r2SCAN run on RhCu6 (R-3m, rhombohedral) finished: states at the Fermi level = 0.31 per eV per atom
r2SCAN run on Sr2Ir2Zn3 (C2/m, monoclinic) finished: states at the Fermi level = 0.44 per eV per atom
r2SCAN run on MgMn2RuC (P4/mmm, tetragonal) finished: states at the Fermi level = 0.31 per eV per atom
r2SCAN run on La2YSi2 (P4/mbm, tetragonal) finished: states at the Fermi level = 0.62 per eV per atom
r2SCAN run on La2RuAu (Amm2, orthorhombic) finished: states at the Fermi level = 0.49 per eV per atom
r2SCAN run on FeNi14Ir (Amm2, orthorhombic) finished: states at the Fermi level = 1.02 per eV per atom
r2SCAN run on YRuZn2 (Pnma, orthorhombic) finished: states at the Fermi level = 0.52 per eV per atom
r2SCAN run on CaAuSn2 (Cmcm, orthorhombic) finished: states at the Fermi level = 0.28 per eV per atom